DFT results

hydrogenated a-C containing 36 atom % H (C96H54 supercell), one Ne atom, at one cell's lowest site, centred 2.61 Å from the nearest atom of the undisturbed glass, closest contact Ne to H 2.61 Å, at rest
functional: r²SCAN+rVV10
remark: the glass is a bond-switching model
Bader charge of Ne: -0.02 e
largest displacement of an atom of the glass: 0.01 Å
strain energy of the glass: 0.00 eV

sp²-bonded amorphous BN, one Ne atom, at one cell's bottleneck, in a ring of 8 B and 8 N atoms, centred 2.15 Å from the nearest atom of the undisturbed glass, closest contact Ne to N 2.33 Å, at the transition state
functional: r²SCAN+rVV10
remark: the glass is a bond-switching model
Bader charge of Ne: -0.05 e
largest displacement of an atom of the glass: 0.18 Å
strain energy of the glass: 0.14 eV